Simulation summary

Q: What does DFT (PBEsol) give for the (001) facet of ordered Si0.5Ge0.5 (C2/c, #15) (film thickness: 5.6 Å, termination: H)?
A: The nucleus-to-nucleus film thickness excluding hydrogen atoms is 4.010 angstrom and the closest contact distance among atoms other than hydrogen is 2.337 angstrom.

Q: What does revTPSS give for TiWAl3Sn (Fdd2, #43) (remark: doubtful: it includes the strain energy of another functional's geometry)?
A: The ΔE_mix vs. Fdd2 TiWSn4 and Fdd2 TiWAl4 is 46.46 meV/atom.

Q: What does PBE+D3(BJ) give for As substituting for Se (site 3 of 3) in Mo4S5Se3 (P3m1) (1 in 9)?
A: The a-axis lattice constant is 3.201 angstrom, the lattice parameter c is 24.34 angstrom, the mean distance between the dopant and its 3 nearest neighbours is 2.541 angstrom and the volumetric strain based on volume per atom is -0.851 %.

Task: estimate the DFT (PBEsol) result for the (001) facet of PtPdTe4 (P2_1/c, #14) (13.3 Å thick film).
Answer: work function φ 4.61 eV

Task: estimate the r2SCAN meta-GGA result for the (110) facet of NbP (I4_1md, #109) (5.9 Å thick film).
Answer: work function φ 3.83 eV

Q: What does MACE-MPA-0 (machine-learned potential) give for the (001) facet of α-cristobalite SiO2 (8.8 Å thick film)?
A: The surface formation energy is 1.90 J m-2.
Experiment gives SiO2 (phase not stated) a mean surface energy of 0.287 J/m².

Task: estimate the DFT-LDA result for Zr substituting for Nb (site 1 of 2) in Nb3Sb (P42/mmc) (under -2.4% of biaxial strain in the (001) plane, 1 in 24).
Answer: ΔE_sub 0.19 eV

Task: estimate the r2SCAN meta-GGA result for Na6ZnSe4 (P6_3mc, #186).
Answer: formation energy per atom -1.22 eV per atom

Q: What does PET-MAD-S 1.6 (machine-learned potential) give for W3GeSi5 (Imm2, #44)?
A: The formation energy per atom is -0.22 eV per atom.

Q: What does DFT (PBE) give for the (100) facet of rutile VO2 (11.5 Å thick film)?
A: The density of states N(E) averaged over approximately E_F ± 0.2 eV is 0.459 states/eV per atom, the spin polarization near E_F is 96.52 % and the largest local magnetic moment (spin contribution) is 1.300 μB.

Q: What does DFT (PBEsol) give for the (001) facet of MnSe2 (Pa-3, #205) (5.8 Å thick film) (remark: not the ground state)?
A: The surface formation energy is 0.59 J m-2.

Q: What does DFT (PBEsol) give for NaCl-type SnSe?
A: The a-axis lattice constant is 5.941 angstrom, the density is 6.263 g/cc, the average nearest-neighbor distance ⟨d_NN⟩ is 2.970 angstrom and the Se–neighbour distance averaged over the 6 closest atoms is 2.970 angstrom.
In the lab, it shows a = 6.02 Å (halite, 298 K). In the lab, SnSe (orthorhombic distorted rock salt, Pnma) shows a density of 6.18 g/cm³ (300 K).